First-principles data

Formula, Symmetry, Case, Functional, Result, lab value
Mo2Re, Fmmm, -1% biaxial strain in the (001) plane, DFT-PBEsol, longest Mo–neighbour distance in the first coordination sphere 2.716 Å; out-of-plane strain ε_⊥ for the (001) orientation 0.956 %, -
SiZrCrN3, P3m1, -, MACE-MPA-0 (machine-learned potential), mean atomic volume 10 Å³ per atom, -
HfPtSe2Te2, P2/m, -, DFT (r2SCAN), computed energy gap 0.0 eV, -
cubic perovskite SrTiO3, -, +3% uniaxial strain along [111], DFT-PBE, a-axis lattice constant 3.964 Å; calculated density 4.898 g/cm3; mean nearest-neighbour (NN) spacing 2.139 Å; shortest O–neighbor distance in the first coordination shell 1.982 Å; longest O–neighbour distance in the first coordination sphere 1.982 Å; average lateral strain -0.673 %, "unstrained SrTiO3 (isometric, Pm-3m): density = 5.13 g/cm³ (single crystal); unstrained SrTiO3 (perovskite, Pm-3m): a = 3.92 Å (cubic or pseudocubic cell)"